orthorhombic CaZrS₃ (calcium zirconium sulfide) (space group Pnma); DFT (r2SCAN); quadrupole coupling size (Zr): 17.2 MHz; highest NQR line (Zr): 5.05 MHz
rhombohedral Lu₆O₁₂Ru (space group R-3); DFT (r2SCAN); quadrupole coupling size (Ru): 17.4 MHz; highest NQR line (Ru): 5.21 MHz
tetragonal AlLa₂Ni₄Sn₃ (space group P-4m2); DFT (r2SCAN); quadrupole coupling size (Al): 4.47 MHz; highest NQR line (Al): 1.34 MHz
hexagonal Al₃Ca₃Ge₂Pt (space group P-62m); DFT (r2SCAN); quadrupole coupling size (Al): 7.31 MHz; highest NQR line (Al): 2.10 MHz; field gradient Vzz (Ge): -14.4 ×10²¹ V/m²; field gradient's asymmetry (Ge): 0.00; quadrupole coupling size (Ge): 68.5 MHz; highest NQR line (Ge): 11.4 MHz
RbGdCuSe3 (space group Cmcm); r²SCAN+rVV10; quadrupole coupling size (Gd): 145 MHz; highest NQR line (Gd): 72.7 MHz; field gradient Vzz (Cu): 3.44 ×10²¹ V/m²; field gradient's asymmetry (Cu): 0.38; quadrupole coupling size (Cu): 18.3 MHz; highest NQR line (Cu): 9.36 MHz
tetragonal Co₂InTi (space group P4/mmm); DFT (r2SCAN); quadrupole coupling size (Ti): 15.2 MHz; highest NQR line (Ti): 3.25 MHz; field gradient Vzz (In): -9.79 ×10²¹ V/m²; field gradient's asymmetry (In): 0.00; quadrupole coupling size (In): 183 MHz; highest NQR line (In): 30.5 MHz
double perovskite La₂LiO₆Os; DFT (r2SCAN); quadrupole coupling size (La): 51.5 MHz; highest NQR line (La): 10.8 MHz
orthorhombic Br₅GeK₂Li (space group Cmc2₁); r²SCAN+rVV10; quadrupole coupling size (Ge): 21.6 MHz; highest NQR line (Ge): 3.57 MHz
tetragonal CrF₄Sr (space group I4/mcm); r²SCAN+U; quadrupole coupling size (Cr): 3.26 MHz; highest NQR line (Cr): 1.75 MHz; field gradient Vzz (F): 5.14 ×10²¹ V/m²; field gradient's asymmetry (F): 0.37
orthorhombic GaK₂NaP₂ (space group Ibam); r²SCAN+rVV10; quadrupole coupling size (Na): 3.06 MHz; highest NQR line (Na): 1.57 MHz; field gradient Vzz (Ga): -0.094 ×10²¹ V/m²; field gradient's asymmetry (Ga): 0.77; quadrupole coupling size (Ga): 0.391 MHz; highest NQR line (Ga): 0.214 MHz
tetragonal Ga₄HfV₂ (space group I4/mmm); DFT (r2SCAN); quadrupole coupling size (V): 5.43 MHz; highest NQR line (V): 1.16 MHz; field gradient Vzz (Ga): -5.80 ×10²¹ V/m²; field gradient's asymmetry (Ga): 0.46; quadrupole coupling size (Ga): 24.0 MHz; highest NQR line (Ga): 12.4 MHz
orthorhombic As₃Ca₃NbO (space group Pnma); DFT (r2SCAN); quadrupole coupling size (O): 0.188 MHz; highest NQR line (O): 0.055 MHz
trigonal As₂GdK₂O₈Rb (space group P-3m1); DFT (r2SCAN); quadrupole coupling size (K): 0.981 MHz; highest NQR line (K): 0.491 MHz; field gradient Vzz (Gd): 1.84 ×10²¹ V/m²; field gradient's asymmetry (Gd): 0.00; quadrupole coupling size (Gd): 56.6 MHz; highest NQR line (Gd): 28.3 MHz
C16H15BrCl3NO2 (space group P-1); r²SCAN+rVV10; quadrupole coupling size (Br): 540 MHz; highest NQR line (Br): 270 MHz
BaPtAsO6 (space group P312); DFT (r2SCAN); quadrupole coupling size (As): 37.1 MHz; highest NQR line (As): 18.7 MHz; field gradient Vzz (O): -12.1 ×10²¹ V/m²; field gradient's asymmetry (O): 0.78; quadrupole coupling size (O): 7.51 MHz; highest NQR line (O): 2.06 MHz
tetragonal HNiPTh (space group P4/nmm); DFT (r2SCAN); quadrupole coupling size (Ni): 9.01 MHz; highest NQR line (Ni): 4.51 MHz; field gradient Vzz (P): 2.29 ×10²¹ V/m²; field gradient's asymmetry (P): 0.00; field gradient Vzz (H): -0.02 ×10²¹ V/m²